{"compound": "ZnGa3ON3", "space_group": "P1", "method": "r²SCAN+rVV10", "volume [Å3/atom]": 11.4}